First-principles data

an isolated pair of neutral Ca and Mn atoms, lowest electronic state found, classical scattering by the repulsive part of the potential, Ca striking Mn at rest, by laboratory energy by scalar-relativistic r2SCAN (remark: not checked against measurements) → elastic stopping cross section at 173 eV 256 eV Å², elastic stopping cross section at 519 eV 458 eV Å², elastic stopping cross section at 1730 eV 819 eV Å², elastic stopping cross section at 5189 eV 1180 eV Å²
wet chemical oxidation of the In-As bond in InAs (cluster model InCl2(H2O)-AsH2) by aqueous H2O2, 3 further explicit waters, etchant at 1 mol/L, multistep oxidation by LC-ωPBE-D3(BJ)/SMD//B3LYP-D4 (remark: this method missed its lab check; the change with temperature is unreliable; B3LYP-D4 and ωB97M-V disagree, so the saddle may be misplaced; the metal has fewer neighbors than in many solids, so may react far more easily than its film; the metal may hold too few waters; ωB97M-V's barriers on metals are below measured ones) → decadic logarithm of the Eyring–Polanyi rate per bond in s⁻¹ at 80 °C with etchant at 1 mol dm⁻³ -8.0
the reaction HfNBr2* → HfBr2* + N* on Hf/N-terminated HfN(100) by r2SCAN+rVV10//rev-vdW-DF2 (remark: this method puts whole depositions too far uphill; the program warned about an electronic state) → surface reaction energy ΔE, each adsorbate in its own cell 2.37 eV
gas-phase reaction Al(CH3CH(CH3)O)(CH3)2 + SiF(OH)(OSiH3)2 → Al(OSiF(OSiH3)2)(CH3)2 + CH3CH(CH3)OH, second reactant: a molecular model of a silanol beside a fluoride; surface modeled: silica by ωB97X-D3(BJ) (remark: the pair has a much lower bound form, so the molecule may stay on the site instead; the new group bends back onto the metal, which a surface may not allow) → 298 K reaction entropy at 1 bar -42.1 J/(mol K), ΔZPVE from reactants to products 5.3 kJ mol⁻¹
H_i in the interfacial region of Si3N4 on Si(001), 0.3 Å into the Si from interface 2, bonded to 1 N at charge +1, bonded to 1 Si at charge -1 by HISS (remark: one site in one model; a metastable level in HSE06; the H stays a proton, with its electrons on the stack's own atoms; the same calculation in HSE06 missed its lab check) → (+1/0) charge transition level above the Si VBM 0.96 eV, (0/-1) charge transition level above the Si VBM 0.56 eV
bare wurtzite ZnO(10-10), surface Zn atom (bonded to 3 O, and to Cl of the adsorbate; level with the adsorbate-free surface's top heavy atom; one of 3 alike) beside the adsorbed product of the step MoO2Cl* → MoO2* + Cl* (earlier: MoO2Cl2 dissociates at its bond to Cl), coverage 0.75 per nm² by r2SCAN ΔSCF on r2SCAN+rVV10 geometries (remark: its lab check passed, but had no case like this; the product may have lower forms) → Zn 2p3/2 relative binding energy (substrate line set to zero) 0.61 eV, Zn 2p3/2 CLS in the initial-state approximation, relative to the substrate peak 0.48 eV, final-state contribution to the Zn 2p3/2 core-level shift relative to the substrate peak 0.13 eV
Ti-substituted Pca2₁ ZrO2, 9.38% of cation sites, stress-free, one quasi-random Zr29Ti3O64 cell, uniform polarization reversal through the tetragonal structure by r2SCAN+rVV10 (remark: this method missed its lab check; real films switch at far lower fields) → intrinsic coercive field from the maximum slope of the switching path, forward 7.0 MV/cm, theoretical intrinsic coercivity from the steepest slope of the polarization-reversal path, backward 9.4 MV/cm
baddeleyite-type hafnium oxide, oxygen vacancy, on the O site with 3 Hf neighbours at a mean 2.08 Å, net spin 0 μB at charge +2 and 1 μB at charge +1 by r²SCAN (remark: this method missed its lab check) → (2+/+) charge transition level above the VBM 2.85 eV, (2+/+) charge transition level below the CBM 1.74 eV
In-Ga-O in the amorphous phase (In:Ga at. ratio 1:2), O atom (bonded to 2 In and 1 Ga; 3.92 Å from the defect) at an O vacancy holding one H (charge +1; as H on metal; the missing O was bonded to 2 In and 2 Ga; nearest metals Ga at 1.8 Å, Ga at 2.2 Å, In at 2.3 Å, In at 2.7 Å and Ga at 3.5 Å) by r²SCAN (remark: such values missed their lab check; a learned potential made the glass; includes a lasting rearrangement of the glass) → nuclear quadrupole coupling constant C_Q of ¹⁷O 6.00 MHz, ηQ 0.55
O vacancy near the interface of SiO2 on Si0.5Ge0.5(001) strained to Si, 4.5 Å into the amorphous SiO2 from interface 2, at a site bonded to 2 Si by HISS (remark: one site in one model; one charge is only metastable; not converged with the cell's size; the same calculation in HSE06 missed its lab check) → thermodynamic charge transition level ε(+2/+1) referenced to the Si0.5Ge0.5 valence band maximum -0.33 eV, thermodynamic charge transition level ε(+2/0) referenced to the Si0.5Ge0.5 valence band maximum -1.26 eV
reaction Ti(CH3CH(CH3)O)2(NH)* → Ti(CH3CH(CH3)O)2N* + H* on N/Ti-terminated TiN(100) by harmonic transition-state theory on rev-vdW-DF2 (remark: this method missed its lab check on barriers) → base-10 logarithm of the forward reaction rate constant in s⁻¹ at 200 °C 0.2, base-10 logarithm of the forward reaction rate constant in s⁻¹ at 300 °C 2.2, base-10 logarithm of the forward reaction rate constant in s⁻¹ at 400 °C 3.7, log10(k_rev/s⁻¹) at 300 °C, per site at unit coverages 8.4
sinoite (disilicon dinitride oxide), silicon vacancy, net spin 1 μB at charge -3 and 0 μB at charge -4 by DD-r2SCAN (remark: an unsure charge correction) → ΔQ in the one-dimensional configuration coordinate diagram (-3/-4) 1.59 amu^½ Å, maximum atomic displacement between charge states -3 and -4 0.20 Å
InGaZnO4 (amorphous, quench rate = 270 K/ps), O atom (bonded to 1 In, 2 Ga and 1 Zn; 3.75 Å from the defect) at an O vacancy holding two H (charge 0; as two H on metals; the missing O was bonded to 2 In and 2 Ga; nearest metals Ga at 1.8 Å, In at 2.1 Å, Ga at 2.4 Å, In at 2.5 Å and In at 3.6 Å) by HSE06 on r2SCAN geometries (remark: such values missed their lab check; a learned potential made the glass) → nuclear quadrupole coupling constant C_Q of ¹⁷O -2.72 MHz
Ce-doped monoclinic (P21/c) HfO2 with 12.5% of the cation sites substituted, the dopants filling adjacent cation planes in turn, normal to the polar phase's c axis, stress-free, Hf28Ce4O64 cell by r2SCAN+rVV10 → Z*(Ce), mean 5.45 e, Z*(Hf), mean 5.21 e, Z*(O), mean -2.62 e
a-Ta2O5 (4.7 OH/nm²), reaction OH* + Hacac → acac* + H2O (Hacac = acetylacetone (enol)), 1.27 nm² cell, gas at 10 Pa by transition-state theory on HSE06-D3(BJ)//r2SCAN+rVV10 (remark: r2SCAN+rVV10 missed its lab check on sticking probabilities; one patch of a glass that a learned potential made; the slab has a lower form) → Arrhenius activation energy referenced to the adsorbed state at 250 °C 0.39 eV, log10 k_fwd (k_fwd in s⁻¹, adsorbed reactant) at 250 °C 9.0, log10 of the back-reaction rate constant in s⁻¹ at 250 °C 12.6, log10 of the reactive uptake coefficient at 250 °C 0.0
cubic tantalum [Im-3m, cubic], under a constant hydrostatic pressure of 8 GPa, in shear on (112) along [-1-11], other stresses relaxed, stress and strain counted from the hydrostatic state by GGA-PBEsol (remark: not checked against measurements; in r2SCAN an instability sets in before the peak) → ideal shear strength τ_max (first peak of true stress vs. strain) 7.91 GPa, shear strain (engineering) at peak stress 19.8 %
otherwise clean 2×1-reconstructed Si(001) under an in-plane strain of +3.0%, reaction SiH2Cl* → SiH2* + Cl* (decomposition of an adsorbed fragment; the group's Cl moves to a surface Si atom that is three or more bonds from its site, and its Si atom bonds to a surface Si atom that is two bonds from its site) at the two atoms of one dimer (Si-SiH2Cl and Si-Cl), 2.51 nm² cell by r2SCAN+rVV10 (remark: not checked against measurements; a bare dimer is flat rather than buckled in some state; on this stretched face a flat dimer may be lower) → energy of reaction to the product, lowest-energy site found -0.85 eV
bare W(110), Si atom (in H7NSi3; bonded to 2 H and N, and to 2 W of the surface; Si-N 1.82 Å, Si-surface W 2.53 to 2.65 Å) of reacted trisilylamine (split into H8NSi3 (on W) and H (on W)), coverage 0.88 per nm² by RPBE ΔSCF on r2SCAN+rVV10 geometries (remark: not checked against measurements; other products may be lower) → Si 2p3/2 binding energy plus the adsorbate-free surface's work function, minus the 2p3/2 binding energy of Si bonded to 3 H and N in gaseous SiH3(NSi2H6) -1.82 eV
Ru [P63/mmc], Mn on Ru's site at the top of the slip by 1/3[1-100] on (0001) by PBEsol on r2SCAN geometries (remark: not checked against measurements; the reference site may not be converged; this method finds another magnetic state) → E_seg at the site nearest the fault plane, negative for binding -0.095 eV
reaction [Pb(H2O)6]²⁺ + C4H4O6²⁻ ⇌ [Pb(C4H4O6)(H2O)] + 5 H2O in aqueous solution, ligand, in any protonation state: L-tartrate by LC-ωPBE-D3(BJ)/SMD//B3LYP-D4 with no outer waters (remark: the same calculation in ωB97M-V/SMD missed its lab check; the method's mean absolute error on like measurements is 8.8 log units) → log₁₀ K_bind (25 °C) 13.7
amorphous InGaZnO_x (In/Ga/Zn molar ratio 1/3/6), Ga atom (bonded to 5 O; 3.73 Å from the defect) at an O vacancy holding one H (charge -1; as H on metal; the missing O was bonded to 2 Ga and 2 Zn; nearest metals Ga at 1.3 Å, Zn at 1.8 Å, Zn at 2.0 Å, Zn at 3.1 Å and Ga at 3.6 Å) by LAK on r2SCAN geometries (remark: such values missed their lab check; a learned potential made the glass; metals trap two of the electrons, and in HSE06 such forms are almost never as stable as charge +1; includes a lasting rearrangement of the glass) → nuclear quadrupole coupling constant C_Q of ⁷¹Ga 8.3 MHz
gas-phase electron-impact dissociative ionization ZrCl(OH)3 + e⁻ → Cl⁺ + Zr(OH)3 + 2e⁻ by ωB97M-V//ωB97X-D3(BJ) (remark: not checked against measurements) → reaction threshold energy from thermochemistry at 0 K 18.14 eV
pair of neutral Pd and Ag atoms in vacuum, lowest electronic state found, relative to the separate atoms by scalar-relativistic MP2 (remark: not checked against measurements) → interatomic potential at 1 Å 229.1 eV, interatomic potential at 1.1 Å 148.2 eV, interatomic potential at 1.2 Å 97.16 eV, interatomic potential at 1.3 Å 62.64 eV, interatomic potential at 1.5 Å 25.63 eV, interatomic potential at 1.6 Å 16.05 eV
a shorted capacitor of tetragonal (P4mm) KNbO3 (001) between Ag(001) electrodes, 17 cation planes thick, ending in NbO2, fcc Ag strained to fit the film, abrupt single-domain model, polarity named as it started by r2SCAN+rVV10 (remark: the same calculation in HSE06 missed its lab check; the film lost most of its polarization as it relaxed; sensitive to the k-mesh; carriers spilled into the film in r2SCAN+rVV10, so barriers and fields reflect a pinned band edge, not the interface; rough, as the potential in the film isn't linear) → Schottky barrier for electrons ΦBn (P away from the contact) -0.47 eV, n-type Schottky barrier with polarisation pointing towards the interface -0.42 eV, hole barrier height for polarization directed away from the interface 2.42 eV, Φp (P pointing toward the interface) 2.37 eV